DFT results

1. Cr2TcS4 [No. 12]: DFT-r2SCAN (remark: the magnetic order is undecided) net moment 0.00 μB/atom
2. Li3Bi2(BO3)3 [No. 14]: r2SCANh net moment 0.00 μB/atom